Simulation summary

Cs3TiF7 (space group P4/mbm, #127), n-type carriers
functional: r²SCAN + spin-orbit coupling
remark: The electrons are so heavy that they may hop rather than move in bands, which the calculation assumes
highest power factor over relaxation time (300 K): 0.82 ×10¹⁰ W/(m K² s)
highest power factor over relaxation time (600 K): 0.45 ×10¹⁰ W/(m K² s)
highest power factor over relaxation time (900 K): 0.30 ×10¹⁰ W/(m K² s)

Bi(CO3)F (space group P-62m, #189), holes in the valence band
functional: r²SCAN + spin-orbit coupling
highest power factor over relaxation time (300 K): 24 ×10¹⁰ W/(m K² s)
highest power factor over relaxation time (600 K): 35 ×10¹⁰ W/(m K² s)
highest power factor over relaxation time (900 K): 37 ×10¹⁰ W/(m K² s)

yttrium sulfide (space group Pnma, #62), holes in the valence band
functional: HSE06 + spin-orbit coupling
highest power factor over relaxation time (with a coefficient of at least 100 microvolt per K, 300 K): 5.4 ×10¹⁰ W/(m K² s)

BeCdSn2As4 (space group I-42m), holes
functional: r²SCAN + spin-orbit coupling
remark: The undoped crystal's own electrons and holes change the coefficient by 10 μV/K or more up to 10¹⁹ per cm³ at 600 K and up to 10²⁰ at 900 K, and the second set's often at heavier doping and lower temperature too. Those values, of which some even have their sign reversed, hang on the gap, and on giving electrons and holes the same relaxation time. r2SCAN usually makes a gap too narrow. HSE06 gives these bands a gap of 0.60 eV
highest power factor over relaxation time (300 K): 8.2 ×10¹⁰ W/(m K² s)
highest power factor over relaxation time (600 K): 29 ×10¹⁰ W/(m K² s)
highest power factor over relaxation time (900 K): 53 ×10¹⁰ W/(m K² s)